Calculated properties

AgAu in P-6m2
functional: DFT-r2SCAN
V/N: 17.4 Å3/atom